Computed values

Calculations on H_i in a-In-Ga-Zn-O (In:Ga:Zn = 3:2:1) (174-atom supercell, sample 1) with DD-PBE0 + transition-state theory with r2SCAN prefactors (remark: a learned potential made the glass; the activation energy is too high, to judge by measurements) yield an activation energy for defect diffusion (charge +1, 100–400 °C) of 1.09 eV and an Arrhenius pre-exponential of the diffusivity as log10(D0 in cm²/s), q = +1, T = 100–400 °C of -2.0.

Calculations on the reaction Rh(acac)(cod)* → Rh(cyclo[CH2CH2CHCHCH2CHCHCH])(acac)* + H* on Rh(111) precovered with 5.7 NH per nm² (1.57 nm² cell, acac: acetylacetonate, cod: 1,5-cyclooctadiene) with r2SCAN+rVV10//rev-vdW-DF2 (remark: the same calculation in rev-vdW-DF2 missed its lab check on clean surfaces' barriers; any barrier to entering the layer is left out; the slab's lower magnetic state isn't used) yield a transition-state energy referenced to the vapour-phase reactant of -0.46 eV.

With ωB97M-V/SMD//B3LYP-D4, we obtain for Si-Ge bond oxidation by H2O2 + HCl in water (SiGe, cluster model SiH(GeH3)(OH)-GeH3) (extra explicit H2O: 3, etchant: 1 M and preassociated, oxidation: multistep) (remark: this method missed its lab check) a Gibbs free energy of association of the separated reactants into the reactant complex at 25 °C of 16.4 kJ mol⁻¹, a ΔG_TS1 referenced to the separate reactants (Si–O bond making and H transfer, T = 25 °C) of 42.6 kJ mol⁻¹, a ΔG(separated reactants → intermediate adduct) at 25 °C of 37.3 kJ mol⁻¹, a ΔG(isolated reactants → TS2) at 25 °C (Ge-O formation, Si-Ge and O-O cleavage and H transfer in TS2) of 93.3 kJ mol⁻¹ and a G_rel of the product complex (25 °C, reference: infinitely separated reactants) of -450.7 kJ mol⁻¹.

Calculations on a pair made of tin on the gallium site and boron on the gallium site in GaN (charge +1, C1 symmetry, local vibrational mode: the 7th highest of 7, in a phonon gap) with r²SCAN yield a kinetic energy distribution (KED) fraction for the B atom in the defect of 0.22, a normalized kinetic energy distribution (KED) weight in the mode for a neighboring N atom 1.70 Å away from the defect's B of 0.21, a normalized kinetic energy distribution (KED) weight in the mode for a neighboring N atom 1.67 Å away from the defect's B of 0.16, a normalized kinetic energy distribution (KED) weight in the mode for a neighboring N atom 1.65 Å away from the defect's B of 0.11, a normalized kinetic energy distribution (KED) weight in the mode for a neighboring N atom 1.63 Å away from the defect's B of 0.11 and an angle of the mode eigenvector to the crystallographic c axis at the defect's boron atom of 31 degrees.

Calculations on Al(N(CH3)2)(Me-amd) adsorbed on Al/Ru-terminated RuAl(110) (Me-amd: N,N'-dimethylacetamidinate) with RPBE//rev-vdW-DF2 (remark: the same calculation in rev-vdW-DF2 missed its lab check) yield an E_f (vs. Al(s), CH4(g), NH3(g), H2(g)) of 5.47 eV.

With harmonic transition-state theory on optB88-vdW//rev-vdW-DF2, we obtain for cleavage of Al(CH3)ClF* into Al(CH3)F* + Cl* on a D0₂₃ ZrAl3(110) slab terminated by Al (remark: the same calculation in rev-vdW-DF2 missed its lab check on barriers) a 200 °C forward rate constant, log10(k/s⁻¹) of 11.2, a 300 °C forward rate constant, log10(k/s⁻¹) of 11.5, a 400 °C forward rate constant, log10(k/s⁻¹) of 11.7, a lg(k_rev/s⁻¹) at 300 °C, site-normalised, unit coverages of 11.8 and a log10 γ at 300 °C, γ = reaction probability per gas-surface collision of 0.0.

With LAK on r2SCAN geometries, we obtain for an H atom (neighbours Zn at 1.67 Å (which has 3 O), Zn at 1.74 Å (4 O); nearest O at 2.51 and 2.56 Å) at an O vacancy with one H 2.2 Å away (charge -1; as H on metal; the missing O was bonded to 1 In and 3 Zn; the metals nearest to the vacant site are Zn at 1.6 Å, In at 1.9 Å, Zn at 2.1 Å, Zn at 2.2 Å and Zn at 3.2 Å) in a-In-Zn-O (cation ratio In:Zn = 1:3) (remark: such values missed their lab check, which had only other elements; a learned potential made the glass; the structure isn't a minimum in HSE06; it may ionize in a larger cell; metals trap two of the electrons, and in HSE06 such forms are almost never as stable as charge +1) an electric quadrupole coupling constant C_Q of the ²H nucleus of 0.049 MHz and a ηQ of 0.52.

Calculations on monoclinic (P21/c) HfO2 with Mg on 6.25% of the cation sites and Nb on 12.5% of the cation sites (stress-free, one quasi-random Hf26Nb4Mg2O64 cell) with LDA (remark: not checked against measurements) yield a shortest axis of the pseudocubic unit cell of 5.022 Å, an intermediate axis length of the pseudocubic unit cell of 5.120 Å and a longest cell edge in the pseudocubic setting of 5.193 Å.

With r²SCAN, we obtain for platinum on the carbon site in Ti3SiC2 (P63/mmc, hexagonal) a q_Bader(Pt) of -1.30 e, a Pt site moment, m(Pt) of 0 μ_B, a defect relaxation volume of 12.2 Å³, a d_min(Pt-Ti) of 2.41 Å, a d_min(Pt-C) of 2.45 Å and a d_min(Pt-Si) of 3.02 Å.

Calculations on the reaction Ru(hfac)2(CO)2* → Ru(hfac)(CO)2* + hfac* on Ru(0001) precovered with 5.0 O per nm² (1.59 nm² cell, hfac: hexafluoroacetylacetonate) with r2SCAN+rVV10//rev-vdW-DF2 (remark: the same calculation in rev-vdW-DF2 missed its lab check on clean surfaces' barriers; the barrier may be too high, as the path starts above the reactants' lowest state; the clean surface was searched harder than the layer; DFT didn't follow the whole path; the clean surface's value is doubtful; it binds differently on the clean surface) yield a ΔETS relative to the clean surface (gas-phase reference for both) of 1.18 eV.

Calculations on the reaction Si-H + HBr → Si-Br + H2 of one molecule with one Si-H bond in Si52N56H16 supercell representing Si-rich amorphous SiN:H with 13 at% H (at one 1.5 Å bond picked for a low transition state and for a low product, with the attacked Si bonded to 1 H, 2 N and 1 Si, and the leaving H to 1 Si) with r2SCAN+rVV10 (remark: not checked against measurements; the glass is a bond-switching model) yield a relative energy ΔE of the reactant complex (free gas + empty glass = 0) of -0.32 eV.

With r²SCAN, we obtain for cleavage on the (10-10) plane of SiO2 (P3121) (α-quartz structure, cut between atomic planes 0.61 Å apart, with Si outermost on one side and O on the other) a cleavage stress σ at an opening of 0.15 Å (unrelaxed) of 24.0 GPa, a cleavage stress σ at an opening of 0.3 Å (unrelaxed) of 40.8 GPa, a cleavage stress σ at an opening of 0.45 Å (unrelaxed) of 51.4 GPa, a cleavage stress σ at an opening of 0.6 Å (unrelaxed) of 56.8 GPa, a cleavage stress σ at an opening of 0.72 Å (unrelaxed) of 58.0 GPa and a cleavage stress σ at an opening of 0.8 Å (unrelaxed) of 57.5 GPa.